DFT results

MoSe8Ti2Zr, Sb_Se center (next to 1 Mo and 2 Ti) in a sheet, 1 out of 16 | GGA-PBEsol | DOS near EF (about ±0.4 eV): 0.487 states/eV per atom | spin polarization near the Fermi level: 0.67 % | M_tot per cell: 1.161 μ_B | maximum site-projected spin moment: 0.583 μ_B
C4Hf2MoNb(11-20) (space group R3m), 6.4 Å thick layer | AM05 | work function: 3.4 eV
GeMg4O8Si (space group P3m1) | HSE | Debye temperature (elastic): 640.7 K
Pt3Sn4(001) (space group C2/m), 5.4 Å thick layer | r²SCAN | work function: 4.6 eV